HISS+SOC predicts that a (110) slab of InNiPtHf in F-43m (6.8 Å film) (remark: doubtful: it includes the strain energy of another functional's geometry) has a surface formation energy of 1.6 J/m2.
r2SCAN+D3(BJ)+SOC gives the (010) surface of FrLi2As in Pmmn (7.0 Å film) a surface formation energy of 0.4 J/m2.
PBEsol gives a (10-10) slab of Sn3CdSe4 in R-3m (6.0 Å film) a surface formation energy of 0.4 J/m2.
PBEsol+D3(BJ) gives a (001) slab of Ga5Au2 in C2/c (4.9 Å film) (remark: doubtful: it includes the strain energy of another functional's geometry) a surface formation energy of 1.2 J/m2.
r2SCAN+rVV10 predicts that the (110) surface of Co2ZnSi in Fm-3m (7.9 Å film) (remark: doubtful: it includes the strain energy of another functional's geometry) has a surface formation energy of 2.2 J/m2.
PBEsol predicts that the (100) surface of NiAgZn4 in C2/m (4.3 Å film) has a surface formation energy of 1.2 J/m2.
r²SCAN predicts that a (11-20) slab of InTi4GeC2 in P-6m2 (4.6 Å film) has a surface formation energy of 2.3 J/m2.
PET-OMAD-S (machine-learned potential) gives a (001) slab of NbHf2C3 in I4/mmm (13.6 Å film) a surface formation energy of 1.8 J/m2.
LDA predicts that a (110) slab of Ga5Mg in C2/m (11.0 Å film) (remark: doubtful: it includes the strain energy of another functional's geometry) has a surface formation energy of 0.7 J/m2.
PBEsol gives a (100) slab of Cd3S2Te in Imm2 (6.4 Å film) a surface formation energy of 0.4 J/m2.
HSE06 gives a (110) slab of In4Rh5Mn in P4/mmm (4.5 Å film) (remark: doubtful: it includes the strain energy of another functional's geometry) a surface formation energy of 1.5 J/m2.
HISS+SOC predicts that a (110) slab of cubic BiRb3 in Fm-3m (6.3 Å film) (remark: doubtful: it includes the strain energy of another functional's geometry) has a surface formation energy of 0.1 J/m2.
WC gives the (11-20) surface of Ba2TlPCl2 in P-6m2 (4.4 Å film) (remark: doubtful: it includes the strain energy of another functional's geometry) a surface formation energy of 0.3 J/m2.
HSE06 gives a (001) slab of IrNb in P2_1/m (4.9 Å film) (remark: doubtful: it includes the strain energy of another functional's geometry) a surface formation energy of 2.2 J/m2.
optPBE-vdW gives a (010) slab of gallium orthoniobate in Pnc2 (9.3 Å film) (remark: doubtful: it includes the strain energy of another functional's geometry) a surface formation energy of 1.4 J/m2.
LAK gives a (110) slab of half-Heusler PdZrGe in F-43m (6.5 Å film) (remark: doubtful: it includes the strain energy of another functional's geometry) a surface formation energy of 1.8 J/m2.